First-principles data

tetragonal HfTaSi (hafnium tantalum silicide) in P4/nmm; PET-MAD-S 1.6 (machine-learned potential); min. optical phonon freq. at Γ (imag. as negative) 96.09 cm^-1
monoclinic Zr-Ag compound ZrAg₅ in C2/m; PBEsol; min. optical phonon freq. at Γ (imag. as negative) 74.32 cm^-1